Computed values

Formula  System  Theory  Remark  EB(Zn 2p3/2) (adsorbate-free surface E_vac = 0, calibrated to one experimental line) [eV]
fluorinated wurtzite ZnO(10-10) with 11.9 F per nm²  surface Zn atom (bonded to 2 F and 2 O, and to O of the adsorbate; 1.0 Å below the adsorbate-free surface's top heavy atom) beside reacted hexafluoroacetylacetone (enol) (split into C5HF6O2 (on Zn) and H (on O)), coverage 0.75 per nm²  r2SCAN ΔSCF on r2SCAN+rVV10 geometries  its lab check passed, but had no case like this; the surface is metastable, as it has a lower form; its calibration, in a metal, may not carry over; other products may be lower  1028.29